formula	space group	system	theory	remark	result
Zr3TiSe2Te6	P2/m	atomically thin sheet, 1-layer slab	r2SCAN+D3(BJ)	-	cleavage energy 0.35 J/m2
Ba2AgO3	Immm	nitrogen dopant on an oxygen site (next to 2 Ag), site fraction 1/15	HSE06	doubtful: the cells may differ in a second way, such as a distortion that only some of them made, so their differences needn't come from the stated change	density of states within about 0.4 eV of the Fermi level 0.003 states/eV per atom